When orthorhombic FeO (space group Immm, #71) (gap: HSE06, wavelength: 589, thickness: 500) is calculated with r²SCAN+U, the computed Kane parameter E$_{p}$ for the transition across the lowest direct bandgap is 0.00 eV. We ran r²SCAN+rVV10 on hexagonal MgV$_{2}$Se$_{3}$ (space group P6$_{3}$/mcm, #193) (gap: HSE06, wavelength: 589, thickness: 500) and found that its computed Kane parameter E$_{p}$ for the transition across the lowest direct bandgap is 0.03 eV. We ran r²SCAN on G-La$_{2}$Si$_{2}$O$_{7}$ (gap: HSE06, wavelength: 265, thickness: 500) and found that its computed Kane parameter E$_{p}$ for the transition across the lowest direct bandgap is 0.00 eV. We ran r²SCAN on chalcopyrite LiInSe2 (space group I-42d) (gap: G0W0, wavelength: 589, thickness: 500) and found that its computed Kane parameter E$_{p}$ for the transition across the lowest direct bandgap is 2.67 eV. We ran r²SCAN on orthorhombic SrHgSb$_{2}$O$_{7}$ (space group Imma, #74) (gap: G0W0, wavelength: 589, thickness: 500) and found that its computed Kane parameter E$_{p}$ for the transition across the lowest direct bandgap is 0.00 eV. When monoclinic Li$_{3}$Mo$_{4}$O$_{5}$N$_{3}$ (space group C2/m, #12) (gap: HSE06, wavelength: 589, thickness: 500) is calculated with r²SCAN, the computed Kane parameter E$_{p}$ for the transition across the lowest direct bandgap is 0.85 eV. We ran r²SCAN on orthorhombic Ga$_{3}$AlN$_{4}$ (space group Pmn2$_{1}$, #31) (gap: G0W0, wavelength: 589, thickness: 500) and found that its computed Kane parameter E$_{p}$ for the transition across the lowest direct bandgap is 11.58 eV. When CaLaThB3N6 (space group P-1) (gap: G0W0, wavelength: 320, thickness: 500) is calculated with r²SCAN+rVV10, the computed Kane parameter E$_{p}$ for the transition across the lowest direct bandgap is 0.06 eV.